{"formula": "indium(III) phosphide", "sg": "F4̄3m", "case": "ordered substitutional alloy with Ge occupying 1/8 of the In sites, neutral In7GeP8 cell of symmetry F-43m, in tension along [111], other stresses relaxed", "xc": "DFT (r2SCAN)", "d_min(Ge–P) at peak stress (neighbor pairs of the unstrained lattice) [angstrom]": 2.43, "max. Ge-P interatomic distance at max. stress (zero-strain neighbor list) [angstrom]": 3.15, "d_min(In–P) at peak stress (neighbor pairs of the unstrained lattice) [angstrom]": 2.53, "max. In-P interatomic distance at max. stress (zero-strain neighbor list) [angstrom]": 3.00}